compound  case  method  remark  result
clean TiN (100) facet  reaction ethanedithiol → C2H5S2* + H* (by S-H scission, with the H going to the surface's N; ethanedithiol = 1,2-ethanedithiol), in-plane cell area 1.16 nm²  r²SCAN+rVV10  this method missed its lab check on barriers  transition-state energy relative to the separated reactants -1.06 eV
freestanding HfO$_{2}$ membrane with (001) faces and 6 cation layers, derived from the polar oIII polymorph (Pca2_1)  polar along c, 1 O removed from each face per 26 Å² cell and 2 F added per O removed, polarity labels refer to the as-cut slab  r²SCAN+rVV10  not checked against measurements; the film left that phase as it relaxed, and what it became depends on the search  CN_eff (cation layer 1 from the polarization's positive face) 6.1; CN_eff (cation layer 2 from the polarization's positive face) 6.7; CN_eff (cation layer 3 from the polarization's positive face) 6.7; CN_eff (cation layer 4 from the polarization's positive face) 6.7; CN_eff (cation layer 5 from the polarization's positive face) 6.6; CN_eff (cation layer 6 from the polarization's positive face) 6.1
O$_{2}$ adsorbed on the Ru(0001) surface with 1.3 preadsorbed EtCp ligands per nm²  slab cell with a surface area of 1.59 nm²  optB88-vdW//rev-vdW-DF2  the same calculation in rev-vdW-DF2 missed its lab check on clean surfaces; an adsorbed state may be short-lived; only a state on top of the layer, and a chemisorbed one may have been missed  adsorption energy (negative values indicate binding) -0.23 eV
SiMe3(NMe2) adsorbed on fluorinated wurtzite ZnO(10-10), with 11.9 F per nm²  molecularly adsorbed at 0.75 per nm²  HSE06-D3//r²SCAN+rVV10  not checked against measurements; the surface is metastable, as it has a lower form; a bond of the surface opens  E$_{ads}$ (negative for stable adsorption) -1.51 eV